{"formula": "Ta2Zn3Al3", "sg": "No. 47", "case": "Vac_Zn^× center (next to 4 Al, 4 Ta and 4 Zn), 32-atom supercell", "xc": "DFT (PBEsol)", "density of states within about 0.4 eV of the Fermi energy [states/eV per atom]": 0.308}
{"formula": "Ba2Zn3Ga4Sn", "sg": "No. 115", "case": "Ba_i^× center, 30-atom supercell", "xc": "DFT (r2SCAN)", "density of states within about 0.4 eV of the Fermi energy [states/eV per atom]": 0.277}